DFT results

Crystal	Case	Theory	Remark	V contribution to the conduction band minimum [%]	CBM exchange splitting ΔE$_{ex}$ (minority − majority) [eV]
V-doped β-Ga$_{2}$O$_{3}$ (C2/m, 8.33% of Ga sites substituted, 3.2×10²¹ cm⁻³)	charge-neutral periodic doping, site bonded to 6 oxygen atoms, cell fixed to the undoped r2SCAN lattice, no spin-orbit interaction	TASK on r2SCAN geometries	not checked against measurements	1.2	0.044